formula  space group  functional  result
triclinic Cl8 Li2 Sn1 Th1  No. 2  r2SCAN+rVV10  m<sub>h</sub>* (4° from c) 0.98 m_e; hole effective mass along a direction 21° from [1−10] 6.2 m_e; hole effective mass along a direction 19° from [110] 26 m_e
triclinic B1 S1 Se1  No. 2  r2SCAN+rVV10  hole effective mass along a direction 27° from [10−1] 0.35 m_e; hole effective mass along a direction 16° from [1−11] 2.1 m_e; effective mass of holes at 19° to the b-axis 7.0 m_e
MnC4H4O4·4H2O  P-1  r2SCAN+U+rVV10  a-axis hole effective mass 4.2 m_e; hole effective mass at 14° from the normal to the ac plane 17 m_e; hole effective mass at 17° from the normal to the ab plane 36 m_e
hexagonal gadolinium chloride  -  DFT-r2SCAN  m<sub>h</sub> (∥ ab) 3.5 m_e; m*<sub>h</sub>,∥c 1.9 m_e
rhombohedral Bi1 Cl6 Cu2 Tl1  No. 148  r2SCAN+rVV10  m<sub>h</sub> (∥ ab) 6.5 m_e; m*<sub>h</sub>,∥c 13 m_e
monoclinic B2 Ca1 H13 N3  No. 14  r2SCAN+rVV10  m<sub>h</sub>* (18° from c) 1.6 m_e; m* of holes at 18° from the normal to (100) 2.1 m_e; hole effective mass along the b axis 20 m_e
tetragonal Ag1 Ca1 F6 Fe1  No. 102  r2SCAN+U  m<sub>h</sub> (∥ ab) 3.8 m_e
K2Tl2Se2S  C2/m  r2SCAN+rVV10  m* of holes at 5° from the normal to (100) 0.19 m_e; hole effective mass along the b axis 1.1 m_e; m<sub>h</sub>* (5° from c) 4.0 m_e
trigonal F6 Mo1 Sr1 Tl1  No. 163  r2SCAN+U  m<sub>h</sub> (∥ ab) 5.9 m_e; m*<sub>h</sub>,∥c 4.0 m_e
tetragonal strontium orthostannate  No. 138  DFT-r2SCAN  m<sub>h</sub> (∥ ab) 6.9 m_e; m*<sub>h</sub>,∥c 3.2 m_e
monoclinic Mg1 Na1 O2 Rb1  No. 15  DFT-r2SCAN  hole effective mass along the b axis 4.7 m_e; hole mass 3° off the a-axis 6.2 m_e; hole effective mass at 3° from the normal to the ab plane 8.7 m_e
Cu2P8Se3I2  Pbcm  r2SCAN+rVV10  m*<sub>h</sub>,∥c 3.6 m_e; hole effective mass along the b axis 8.6 m_e; a-axis hole effective mass 15 m_e